Computed values

r2SCAN+rVV10 run on Si(001)-(2×1):H surface, band of the Ge-H stretch of GeH2 bonded to two Si (4 modes per cell) at the reacting site before the step H* + H* → H2(g) (with one atom from each of two neighbouring top atoms that aren't dimerised (GeH-H and GeH-H); each site atom also has an outer H), 2.4 nm² cell finished: mean harmonic wavenumber weighted by IR intensity = 2095 cm⁻¹, fundamental frequency in the Morse oscillator model = 2016 cm⁻¹, harmonic freq. (deuterated, H → D) = 1491 cm⁻¹